{"formula": "the W-terminated WC-type WC(0001) / bcc W(110) junction", "case": "listed from the bottom up, matched at 14:15 surface cells, strained by up to 1.4%, close-packed rows parallel", "xc": "DFT (PBEsol)", "remark": "the same calculation in r2SCAN missed its lab check; an idealized interface", "work of adhesion between WC (bottom) and W (top) [J m⁻²]": 6.15}
{"formula": "solid Fe(C8H18N)2 (C8H18N has SMILES CC(C)(C)[N-]C(C)(C)C)", "case": "crystal of discrete molecules, P212121, 4 f.u. per primitive cell", "xc": "rev-vdW-DF2", "remark": "the crystal's structure is less sure, from a coarse mesh", "ρ_calc [g/cc]": 1.140, "min(a, b, c) [angstrom]": 7.565, "median of the three unit-cell edge lengths [angstrom]": 11.038, "largest of the lattice parameters a, b and c [angstrom]": 21.798}
{"formula": "theta-Al2O3", "sg": "C2/m", "case": "N on O's site next to a vacancy of Al, in its lowest form at each charge", "xc": "r2SCAN meta-GGA", "remark": "the supercell may bias an open shell's anisotropy; not checked against measurements", "formation energy shift per percent of tensile biaxial (001) strain, q = +1, at EF = EV [meV/%]": 104, "strain derivative of the defect formation energy under uniaxial tension along [100], charge state +1, Fermi level at the VBM [meV/%]": 43}
{"formula": "α-quartz SiO2", "sg": "P3221", "case": "vacancy of O next to a vacancy of Si, net spin 0 μB at charge +2 and 1 μB at charge +1, in a metastable form at charge +1", "xc": "HSE06 hybrid DFT", "remark": "one charge is never the lowest (negative U); an unsure charge correction", "(2+/+) defect level above the top of the valence band [eV]": 3.54, "(2+/+) defect level below the bottom of the conduction band [eV]": 4.28}
{"formula": "diamond cubic Si", "case": "substitutional Zn atom next to Fe at an interstitial site, charge -1, spin 3/2, about C3v symmetry, nucleus: Si with 4 Si at 2.34 to 2.37 Å, 4.44 Å from the atom with the most spin, mean of 6 alike", "xc": "DD-PBE0 on HSE06 geometries", "remark": "the isotropic part lacks core polarization", "²⁹Si isotropic hyperfine coupling constant [MHz]": -3.05, "anisotropic ²⁹Si hyperfine constant b (A∥ = a + 2b) [MHz]": -0.44}
{"formula": "AlH3(N(CH3)3) adsorbed on Al-terminated θ-CuAl2(001)", "xc": "detailed balance with unit sticking on rev-vdW-DF2", "remark": "this method missed its lab check on binding energies", "log10 of the desorption rate constant in s⁻¹ at 200 °C": -0.1, "log10 of the desorption rate constant in s⁻¹ at 300 °C": 3.0, "log10 of the desorption rate constant in s⁻¹ at 400 °C": 5.1}
{"formula": "t-phase ZrO₂ (space group P42/nmc) with 3.12 cation% La and 3.12 cation% Ta", "case": "zero stress, one Zr₃₀LaTaO₆₄ special quasirandom structure (SQS)", "xc": "r²SCAN+rVV10", "remark": "not checked against measurements", "smallest of the three pseudocubic lattice parameters [angstrom]": 5.095, "bpc (apc ≤ bpc ≤ cpc) [angstrom]": 5.101, "maximum pseudocubic lattice parameter [angstrom]": 5.225}
{"formula": "pristine NiAl (110) facet", "case": "surface Ni atom (bonded to 6 Al and 4 Ni, and to C of the adsorbate; 0.1 Å below the adsorbate-free surface's top heavy atom; one of 2 alike) beside reacted InMe3 (split into C2H6In (on Al and Ni) and CH3 (on Al and Ni)), adsorption density 1.08 nm⁻²", "xc": "r²SCAN ΔSCF on r²SCAN+rVV10 geometries", "remark": "its lab check passed, but had no case like this; other products may be lower", "Ni 2p3/2 XPS peak position on a Fermi-referenced binding-energy scale calibrated with one measured line [eV]": 852.60, "Ni 2p3/2 core-level shift with respect to the substrate line [eV]": -0.27, "initial-state Ni 2p3/2 chemical shift referenced to the substrate signal [eV]": -0.20, "Ni 2p3/2 final-state shift vs. the substrate line [eV]": -0.07}
{"formula": "a-Si₃N₄ with 4.3 NH₂/nm² and 4.3 NH/nm²", "case": "reaction N-H* + Ru(EtCp)(dmpd) → N-Ru(EtCp)* + Hdmpd (Ru(EtCp)(dmpd) = (2,4-dimethylpentadienyl)(ethylcyclopentadienyl)ruthenium) at a full inhibitor layer of acetylacetone (enol) (bound by Hacac + NH2* → C5H7O2* + NH3; 3.4 per nm²), less one molecule per cell,, 1.16 nm² supercell, gas pressure 10 Pa", "xc": "transition-state theory on r²SCAN+rVV10", "remark": "not checked against measurements; a higher saddle may lie on the way; crowded by its periodic images; from a constrained structure, not a true saddle; its edge-sharing tetrahedra may be unusually reactive; one patch of a glass that a learned potential made; the constraint may raise the top; the separated products may be too high; the slab has a lower form; with estimated vibrations", "lg(r_net / s⁻¹) per site, competing pathways excluded, T = 150 °C": -25.7, "lg(r_net / s⁻¹) per site, competing pathways excluded, T = 250 °C": -21.0, "lg(r_net / s⁻¹) per site, competing pathways excluded, T = 350 °C": -17.7}
{"formula": "low-density a-InGaZnO₄ (ρ = 5.24 g/cm³)", "case": "O atom (bonded to 2 In and 1 Zn at 1.92 to 2.14 Å), defect-free, melt-quenched sample 7", "xc": "HSE06 on r²SCAN geometries", "remark": "such values missed their lab check; a learned potential made the glass", "nuclear quadrupole coupling constant C_Q of ¹⁷O [MHz]": 4.65}
{"formula": "perovskite SrHfO3 with 1 Al for Hf and 1 Nb for Hf in 8 formula units", "case": "lowest arrangement found, stress-free, space group P-1, pseudocubic axes a ≤ b ≤ c", "xc": "DFT-LDA", "remark": "not checked against measurements", "length of lattice vector a [angstrom]": 3.989, "lattice parameter b [angstrom]": 3.991, "lattice constant c [angstrom]": 3.998, "unit-cell volume per formula unit (V/Z) [Å^3]": 63.66, "mean interoctahedral B–X–B bond angle [degrees]": 160.5, "max. cell-angle deviation from 90° [degrees]": 0.1}
{"formula": "gas-phase ion-pair formation e⁻ + Sb(OEt)3 → Sb(OEt)2⁻ + OEt⁺ (rearranged) + e⁻", "xc": "B2GP-PLYP-D3(BJ)//ωB97X-D3(BJ)", "remark": "not checked against measurements", "Eth (thermochemical, 0 K) [eV]": 8.39}
{"formula": "excess Ru atom in non-crystalline Ta₃N₅", "case": "charge state q = +2, electron chemical potential at midgap, average over the cells' most stable sites", "xc": "PBEsol on r²SCAN geometries", "remark": "not checked against measurements; a learned potential made the glass; the glass settled further in some cells", "solution energy referenced to bulk Ru [eV]": -0.59, "insertion energy relative to an isolated Ru atom [eV]": -8.36}
{"formula": "adsorbate-free Mo(110)", "case": "reaction TiCl2* → TiCl* + Cl* (further dissociation; following TiCl4 → TiCl3* + Cl* and then TiCl3* → TiCl2* + Cl*; the grafted Ti is bonded to four Mo of the surface), in-plane supercell area 1.12 nm²", "xc": "RPBE//r²SCAN+rVV10", "remark": "not checked against measurements", "reaction barrier referenced to the starting point of the path [eV]": 0.51, "reverse activation barrier Ea(rev) [eV]": 0.00}
{"formula": "polar orthorhombic ZrO₂ (space group 29) with cation-site Ba at 6.25% and compensating O vacancies on 3.12% of the O sublattice", "case": "(111) film, 0% epitaxial strain, one Zr₃₀Ba₂O₆₂ SQS supercell", "xc": "DFT (PBEsol)", "remark": "not checked against measurements", "mean static relative permittivity at constant strain": 27.4, "out-of-plane static dielectric constant at fixed strain": 28.6, "mean optical dielectric constant": 5.43, "κ along the long axis a (static, fixed strain)": 24.2, "static relative permittivity εr along the b axis at constant strain": 27.6, "ε33^S (static, polar axis c)": 30.2}
{"formula": "Cu in the Σ = 5 (310) symmetric tilt boundary of fcc Al, tilt axis [001]", "case": "interstitial solute, areal density 0.99 nm⁻²", "xc": "r2SCAN meta-GGA", "d_min(Cu-Al) [angstrom]": 2.43, "normal expansion relative to the clean grain boundary [angstrom]": 0.06}
{"formula": "SiO₂/Si₀.₅Ge₀.₅(001) strained to Si", "case": "Si dangling bond (backed by one Ge, one O and one Si) (charge 0; spin moment 1 μB; 0.7 Å into the Si0.5Ge0.5 from the interface; nearest its centre are Si at 0.0 Å, O at 1.6 Å and Si at 2.3 Å) in a stack", "xc": "PBEsol on HSE06 geometries", "remark": "atoms' shifts narrowly missed their lab check; one small model of the interface; the alloy is an ordered stand-in", "initial-state Si 2p binding energy shift due to the defect, for a single atom 0.0 Å from the defect centre [eV]": 0.27, "initial-state O 1s binding energy shift due to the defect, for a single atom 1.6 Å from the defect centre [eV]": 0.17, "initial-state Si 2p binding energy shift due to the defect, for a single atom 2.3 Å from the defect centre [eV]": -0.02, "initial-state Ge 2p binding energy shift due to the defect, for a single atom 2.4 Å from the defect centre [eV]": 0.08, "initial-state O 1s binding energy shift due to the defect, for a single atom 3.1 Å from the defect centre [eV]": 0.06, "initial-state Si 2p binding energy shift due to the defect, for a single atom 3.2 Å from the defect centre [eV]": 0.04}
{"formula": "gas-phase dissociative ionization e⁻ + BCl2(SMe) → BCl(SMe)⁺ + Cl + 2 e⁻", "xc": "PBE0-D3(BJ)//ωB97X-D3(BJ)", "remark": "not checked against measurements", "Eth (thermochemical, 0 K) [eV]": 11.95}
{"formula": "sinoite (Si₂N₂O)", "case": "C substitutional on N next to an O monovacancy, charge 0, spin 1/2, about C1 symmetry, nucleus: Si with 1 O at 1.63 Å and 3 N at 1.71 to 1.73 Å, 4.43 Å from the atom with the most spin", "xc": "PBEsol on HSE06 geometries", "net spin within the atom's Voronoi cell [electrons]": 0.003}
{"formula": "a-HfO₂ (6.7 OH/nm²)", "case": "dimethylbis(methylcyclopentadienyl)hafnium adsorbed, in-plane cell area 1.19 nm²", "xc": "transition-state theory on ωB97M-V//r²SCAN+rVV10", "remark": "not checked against measurements; crowded by its periodic images; one patch of a glass that a learned potential made", "kB T² d ln k_des/dT for molecular desorption at 250 °C [eV]": 1.44, "log10 of the rate constant for non-dissociative desorption in s⁻¹ at 150 °C": 0.9, "log10 of the rate constant for non-dissociative desorption in s⁻¹ at 250 °C": 4.2, "log10 of the rate constant for non-dissociative desorption in s⁻¹ at 350 °C": 6.4, "log10 of the rate constant for non-dissociative desorption in s⁻¹ at 450 °C": 8.0}
{"formula": "acetylacetonate adsorbates on ruthenium (0001)", "case": "1.59 nm² cell, acac: acetylacetonate", "xc": "r²SCAN+rVV10//rev-vdW-DF2", "remark": "not checked against measurements; a forced packing, past saturation", "adsorbate formation energy, averaged over all adsorbates at 5.0/nm², with respect to CH₄(g), H₂O(g) and H₂(g) [eV]": 5.39}
{"formula": "Al substituting for N in a TiN(001)/monoclinic ZrO₂(010)/TiN(001) stack", "case": "2.4 Å from the electrode's outermost atomic layer at interface 1, bonded to 5 Ti, 9.2×10¹³ cm⁻²", "xc": "DFT (PBEsol)", "remark": "one site in one model; the defect moves or rebonds away from this site; includes another atom's leaving its site; includes a wider rearrangement of the stack; not checked against measurements", "formation energy at the electrode's Fermi level (against fcc Al and N2 molecules) [eV]": 2.03}
{"formula": "gaseous GaMeF2⁻", "case": "doublet, anion of: difluoro(methyl)gallium", "xc": "ωB97X-D3(BJ)", "distance between the gallium and carbon atoms [angstrom]": 2.025, "Ga–F interatomic distance (central atom to ligand) [angstrom]": 1.846, "C–Ga–F angle [degrees]": 108, "F–Ga–F valence angle [degrees]": 104}
{"formula": "anatase-phase TiO₂ with 1 Ba substituted for Ti and 2 H inserted interstitially in a cell of 8 formula units", "case": "lowest in energy of the configurations sampled, Cm structure relaxed to zero stress, undistorted anatase axes a ≤ b", "xc": "PBEsol on r²SCAN+rVV10 geometries", "remark": "not checked against measurements", "average BEC of O along a [e]": -2.88, "mean oxygen dynamical effective charge along the b axis [e]": -2.89, "average Born effective charge of O along the c axis [e]": -2.70, "average BEC of H along a [e]": 0.47, "mean hydrogen dynamical effective charge along the b axis [e]": 0.52, "average Born effective charge of H along the c axis [e]": 0.37}
{"formula": "fragmentation of an isolated SiCl₂(CO) molecule into SiCl₂⁻ and CO upon electron attachment", "xc": "PBE0-D3(BJ)//ωB97X-D3(BJ)", "remark": "not checked against measurements", "Eth (thermochemical, 0 K) [eV]": -1.19}
{"formula": "CoSi2", "sg": "Fm-3m", "case": "fluorite-type structure, in shear on (111) along [-1-12], other stresses relaxed", "xc": "r2SCAN meta-GGA", "remark": "past the first instability in r2SCAN", "stored elastic energy under 35% shear deformation [meV per atom]": 244.5, "stored elastic energy under 38.5% shear deformation [meV per atom]": 302.6, "stored elastic energy under 42% shear deformation [meV per atom]": 363.8}
{"formula": "ordered Hf₀.₅Zr₀.₅O₂", "sg": "Pc, monoclinic", "case": "Al substitutional on Zr next to a F substitutional on O, polar orthorhombic phase, Hf and Zr in alternate (001) planes, charge 0, on the O site with 2 Zr at 2.04 to 2.16 Å and 1 Hf at 2.13 Å, atom: F with 1 Al at 1.98 Å, 1 Hf at 2.39 Å, 1 Zr at 2.44 Å and 1 O at 2.54 Å, part of the defect", "xc": "r²SCAN ΔSCF", "remark": "such values missed their lab check, which had only other elements", "F 1s core-level binding energy shift relative to substitutional F on the O site in charge state +1 [eV]": -0.75, "initial-state component of the F 1s XPS chemical shift, referenced to fluorine substituting for oxygen in the +1 charge state [eV]": -0.78, "core-hole screening contribution to the F 1s binding-energy shift with respect to substitutional F_O with charge +1 [eV]": 0.03}
{"formula": "Ag at the Σ11 (113)[1-10] symmetric tilt grain boundary in fcc Rh", "case": "one solute atom per 0.84 nm²", "xc": "RPBE", "remark": "only its sign in r2SCAN was checked against measurements", "change in ideal work of separation per segregant atom, Rice-Wang thermodynamic model, segregant remaining at its as-fractured site (negative if embrittling) [eV]": -1.03}
{"formula": "amorphous indium gallium zinc oxide with an atomic ratio of In:Ga:Zn = 5:1:3", "case": "Ga atom (bonded to 4 O at 1.83 to 1.90 Å), defect-free, melt-quenched sample 2", "xc": "r2SCAN meta-GGA", "remark": "such values missed their lab check; a learned potential made the glass", "gallium-71 quadrupolar coupling C_Q [MHz]": 16.6, "electric field gradient asymmetry parameter": 0.29}
{"formula": "H transfer from adsorbed acac to the Co(0001) surface to form adsorbed CH₃C(O)CHC(CH₂)O", "case": "acac: acetylacetonate", "xc": "r²SCAN+rVV10//rev-vdW-DF2", "remark": "not checked against measurements", "ΔrE for separately adsorbed species [eV]": -0.06}
{"formula": "ZrO₂:Sr (monoclinic P21/c, Sr = 6.25% of cations, compensating V_O = 3.12% of O sites, adjacent cation planes ⊥ polar-phase b filled sequentially with Sr)", "case": "variable-cell relaxation to zero stress, Zr₃₀Sr₂O₆₂ supercell", "xc": "r²SCAN+rVV10", "remark": "not checked against measurements", "smallest of the three pseudocubic lattice parameters [angstrom]": 5.129, "bpc (apc ≤ bpc ≤ cpc) [angstrom]": 5.261, "maximum pseudocubic lattice parameter [angstrom]": 5.306}
{"formula": "Ge", "sg": "Fd-3m, cubic", "case": "pure shear stress on the (001) plane in the [100] direction", "xc": "DFT (PBEsol)", "remark": "not checked against measurements", "engineering shear strain γ at the ideal shear strength [%]": 21}